| compound | space group | case | functional | remark | result |
|---|---|---|---|---|---|
| silicon vacancy on the silicon-terminated (112) face of WSi2 (C11b) | - | as-cleaved surface cell kept, top atoms shifted to the lowest minimum found | RPBE + transition-state theory with r2SCAN vibrations | the same calculation in r2SCAN missed its lab check on pure metals' adatoms; may depend on the cell's size; this form of the face wouldn't be stable in equilibrium | log10 of the single-defect diffusivity in the [11-1] direction in cm² s⁻¹ at 300 °C -9.8 |
| Re2Al | I4/mmm | interstitial Al | RPBE + transition-state theory with r2SCAN vibrations | the same calculation in r2SCAN missed its lab check on diffusion in compounds; a lower path may exist | log10 of the defect diffusivity in the basal plane in cm²/s at 300 °C -3.5 |